First-principles data

Formula; Space group; System; Method; Remark; Result
Ba2SrZr3O9; Pmm2; -; rigid-ion Morse (force field); doubtful; softest optical mode frequency at q = 0 (negative if unstable) 69.75 cm^-1
Ti2RuPt3Si4; P-4m2, no. 115; 15 GPa; r2SCAN meta-GGA; -; "unit cell dimension a 3.737 Å; c-axis length 10.34 Å; density 10.29 g/cm³; mean nearest-neighbor separation 2.404 Å; ⟨d⟩ from the Ti site to its 12 NNs 2.894 Å"